DFT results

[LAK] WNi3 (P4/mmm, #123) (remark: doubtful: it includes the strain energy of another functional's geometry): E_f = 0.2 eV per atom
[hybrid DFT (HSE06)] ordered Cr2As0.5P0.5 (P4/mmm, #123), 1 + 1 superlattice (remark: not the ground state): calculated band-gap energy = 0.0 eV
[LAK] Ca3MgN (Pm-3m, #221): electronic density of states near the Fermi level (within about 0.4 eV) = 0.606 states/eV per atom
[DFT (r2SCAN)] Mg2Ag2AsP (P4mm, #99), 3 + 3 superlattice: ρ = 5.595 g cm⁻³, average nearest-neighbour interatomic distance = 2.656 angstrom, cell length a = 4.009 angstrom, lattice parameter c = 20.51 angstrom, mean nearest-neighbour (NN) distance of phosphorus for a coordination number of 9 = 2.768 angstrom, mean nearest-neighbour (NN) distance of arsenic for a coordination number of 9 = 2.817 angstrom
[MACE-MPA-0 (machine-learned potential)] ScGaNb2O8 (P-1), 2 + 2 superlattice: atomic volume = 12 Å³/atom
[DFT (r2SCAN)] CrRu2ZnGa (P4/mmm), 1 + 1 superlattice: net magnetic moment μ = 0.3 μ_B/atom
[DFT (r2SCAN)] Sc3GeS2 (Immm, #71): atomic volume = 19 Å³/atom
[WC] SrMgCoGa2 (P4/mmm, #123) (remark: doubtful): maximum site-projected spin moment = 0.006 μB
[EAM (force field)] Ta2MoFe (P4/mmm, #123): B_0 = 185 GPa
[PET-MAD-S 1.6+D3(BJ) (machine-learned potential)] RbAlBiH (R3m): E_f = -0.3 eV per atom
[WC] Hf2Pd2Ni2ZnGa (P-4m2, #115), 1 + 1 superlattice (remark: doubtful: it includes the strain energy of another functional's geometry): E_f = -0.6 eV per atom
[DFT (r2SCAN)] Lu6Al2CO (P4/mmm, #123), 2 + 2 superlattice: electronic density of states near the Fermi level (within about 0.4 eV) = 0.422 states/eV per atom
[hybrid DFT (HSE06)] LaYOs4 (Pmma), 2 + 2 superlattice: electronic density of states near the Fermi level (within about 0.4 eV) = 0.682 states/eV per atom
[DFT (PBEsol)] Pt2Al (I4/mmm, #139): electronic density of states near the Fermi level (within about 0.4 eV) = 0.349 states/eV per atom, G_Hill = 70.40 GPa, E_VRH = 191.5 GPa, elastic stiffness constant C11 = 358.1 GPa, elastic stiffness constant C12 = 125.2 GPa, elastic stiffness constant C13 = 201.1 GPa
[DFT (r2SCAN)] Y4PdAuPb2 (Pm), 1 + 1 superlattice: mean nearest-neighbour (NN) distance of palladium for a coordination number of 9 = 3.080 angstrom, mean nearest-neighbour (NN) distance of gold for a coordination number of 9 = 3.129 angstrom
[DFT (PBEsol)] MgY3C (Pm-3m): calculated band-gap energy = 0.0 eV
[DFT (r2SCAN)] RhAl4 (I4/m, #87): ρ = 4.809 g cm⁻³, average nearest-neighbour interatomic distance = 2.696 angstrom, cell length a = 6.155 angstrom, lattice parameter c = 3.843 angstrom, mean nearest-neighbour (NN) distance of aluminum for a coordination number of 12 = 2.743 angstrom
[hybrid DFT (HSE06)] AgAuAl2S4 (P3m1, #156), 1 + 1 superlattice: electron band mass = 0.36 m_0
[PET-OMAD-S (machine-learned potential)] NaAgCdS2 (P3m1, #156): atomic volume = 21 Å³/atom
[DFT (PBEsol)] Ti2W2Co2CuAg (Pm, #6), 2 + 2 superlattice: E_f = 0.1 eV per atom
[hybrid DFT (HSE06)] Mo2CoNi (I4/mmm): electronic density of states near the Fermi level (within about 0.4 eV) = 0.509 states/eV per atom, spin polarization P close to the Fermi level = 21.53 %, maximum site-projected spin moment = 1.708 μB
[PET-OMat-S (machine-learned potential)] ordered Mg0.5Hg0.5S (I-42d, #122): E_f = -0.8 eV per atom
[rMGGAC] MoTaO4 (P2/m, #10): maximum site-projected spin moment = 2.495 μB
[DFT (PBEsol)] TiFe4Zn (F-43m, #216) (remark: doubtful): net magnetic moment μ = 0.9 μ_B/atom
[PET-OMat-S (machine-learned potential)] Zn2C (Fm-3m, #225): atomic volume = 12 Å³/atom
[PET-OMat-S (machine-learned potential)] Ru2Co2Cu2AlGa (P4mm, #99), 1 + 1 superlattice: B_0 = 173 GPa
[hybrid DFT (HSE06)] Cu2AuGaSe2S2 (Fmm2, #42), 1 + 1 superlattice: calculated band-gap energy = 0.0 eV
[hybrid DFT (HSE06)] Rb2AgAuC4 (P-4m2, #115), 2 + 2 superlattice: E_f = 0.3 eV per atom
[DFT (PBEsol)] CoIrNiPtCu6 (P1, #1), 2 + 2 superlattice: E_f = 0.0 eV per atom
[DFT (r2SCAN)] 2H-WTe2 (remark: doubtful: it includes the strain energy of another functional's geometry): E_f = -0.1 eV per atom; vs experiment: WTe2 (Pmn21): formation enthalpy -38 kJ/mol (single crystal, 298.15 K, fluorine combustion calorimetry)
[SG4] rock salt ZnTe (Fm-3m, #225): E_f = -0.2 eV per atom; vs experiment: ZnTe (F-43m): formation enthalpy -30 kcal/mol (298 K)
[r²SCAN+D3(BJ)] TiS2 (P63/mmc, #194): electronic density of states near the Fermi level (within about 0.4 eV) = 0.384 states/eV per atom